Computed values

tetragonal GeW3 (space group No. 129) | r2SCAN meta-GGA | ΔEf 0.1 eV/atom
hexagonal GeMo2N (space group No. 194) | r2SCAN meta-GGA | ΔEf -0.1 eV/atom
tetragonal CoPd (space group No. 129) | r2SCAN meta-GGA | ΔEf 0.0 eV/atom
ScW2Mo (space group P4/nmm) | r2SCAN meta-GGA | ΔEf 0.0 eV/atom
PdWO4 (space group C2/c) | r2SCAN+U | ΔEf -1.5 eV/atom
orthorhombic AsFe2LaN (space group No. 63) | r2SCAN meta-GGA | ΔEf -0.8 eV/atom
rhombohedral N7RbSc3Ti3 (space group No. 160) | r2SCAN meta-GGA | ΔEf -1.8 eV/atom
cubic Ce6MgN8 (space group No. 225) | r2SCAN meta-GGA | ΔEf -1.3 eV/atom